We ran r2SCAN+D3(BJ)+SOC on BaMg2AgZn in I4mm and found that its theoretical band gap is 0.0 eV.